amorphous Hf51Al49 oxynitride with 36% N by r2SCAN (remark: a learned potential made the glass) -> εs 16.9
amorphous Zr52Ta48 oxide by r2SCAN (remark: a learned potential made the glass) -> εs 22.1
amorphous silicon aluminum lanthanum oxynitride (Si₀.₄₁Al₀.₃La₀.₂₉O₀.₉₉₉N₀.₄₇) by r2SCAN (remark: a learned potential made the glass) -> εs 13.3
amorphous Si₀.₈₅P₀.₁₅Ox by r2SCAN (remark: a learned potential made the glass) -> εs 4.06
amorphous Zr₀.₈₄Sc₀.₁₆Ox by r2SCAN (remark: a learned potential made the glass) -> εs 24.5
amorphous germanium-selenium (20 at.% Ge and 80 at.% Se) by r2SCAN (remark: a learned potential made the glass) -> εs 7.44
amorphous Zn62Sn21Al17 oxide by r2SCAN (remark: a learned potential made the glass) -> εs 11.8
amorphous indium zinc gallium oxide (Zn/(In+Zn+Ga) = 0.16, Ga/(In+Zn+Ga) = 0.07) by r2SCAN (remark: a learned potential made the glass) -> εs 15.7
amorphous Si33S67 by r2SCAN (remark: a learned potential made the glass) -> εs 4.64
amorphous Se₀.₃₇Ge₀.₃₆Si₀.₂₇ by r2SCAN (remark: a learned potential made the glass) -> εs 14.0
amorphous Si55H37N8 at 2.044 g/cm³ by r2SCAN (remark: a learned potential made the glass) -> εs 11.1
amorphous indium tin gallium oxide (Sn/(In+Sn+Ga) = 0.09, Ga/(In+Sn+Ga) = 0.06) by r2SCAN (remark: a learned potential made the glass) -> εs 15.1
amorphous Si₀.₅₅La₀.₄B₀.₀₅O₁.₇₈ by r2SCAN (remark: a learned potential made the glass) -> εs 11.3
amorphous Ti64Ta31Si5 oxide by r2SCAN (remark: a learned potential made the glass) -> εs 22.5
amorphous Si93La7 oxynitride with 69% N by r2SCAN (remark: a learned potential made the glass) -> εs 8.54
amorphous Zn38Sn36Al26 oxide by r2SCAN (remark: a learned potential made the glass) -> εs 13.7
amorphous Zn₀.₇₇Si₀.₂₃Ox by r2SCAN (remark: a learned potential made the glass) -> εs 9.96
Sn24.2W4.8Ga3.2O67.7 glass by r2SCAN (remark: a learned potential made the glass) -> εs 14.1
amorphous Hf₀.₇₈Ti₀.₁₇Al₀.₀₅Ox by r2SCAN (remark: a learned potential made the glass) -> εs 21.0
amorphous Ge₀.₅₃Ti₀.₂₂Al₀.₀₆Te₀.₁₉O₁.₉₇ by r2SCAN (remark: a learned potential made the glass) -> εs 11.7
amorphous In₀.₅₇Sn₀.₂₁Zn₀.₁₃Hf₀.₀₉O₁.₅₉ by r2SCAN (remark: a learned potential made the glass) -> εs 16.4
amorphous Ta52Ti21Nb7Te20 oxide by r2SCAN (remark: a learned potential made the glass) -> εs 22.2
amorphous S₀.₃₉Ge₀.₂₇Sb₀.₂₁Se₀.₁₃ by r2SCAN (remark: a learned potential made the glass) -> εs 15.8
amorphous S₀.₅₄Sb₀.₃₁Se₀.₁As₀.₀₅ by r2SCAN (remark: a learned potential made the glass) -> εs 20.6